* barium-doped ZrO2, antipolar orthorhombic phase (Pbca), 3.12% of cation sites doped, 1.56% of oxygen sites vacant as compensation, polar-phase (001) in-plane lattice, ε∥ = 0%, this phase in its lowest-energy epitaxial orientation, single quasirandom Zr31BaO63 supercell: PBEsol (remark: not checked against measurements) energy relative to the polar Pca21 film -10.6 meV per formula unit
* t-HfO2 (P42/nmc), lattice-matched to the polar phase's (001) plane under -3% biaxial strain, in its own preferred orientation by energy: RPA@r2SCAN on r2SCAN+rVV10 geometries (remark: the same calculation in r2SCAN+rVV10 missed its lab check) energy relative to the polar Pca21 film 39.3 meV per formula unit
* scandium-doped Hf0.5Zr0.5O2, antipolar orthorhombic phase (Pbca), 6.25% of cation sites doped, 1.56% of oxygen sites vacant as compensation, polar-phase (111) in-plane lattice, ε∥ = +2%, this phase in its lowest-energy epitaxial orientation, single quasirandom Hf15Zr15Sc2O63 supercell: r²SCAN (remark: not checked against measurements) energy relative to the polar Pca21 film -2.5 meV per formula unit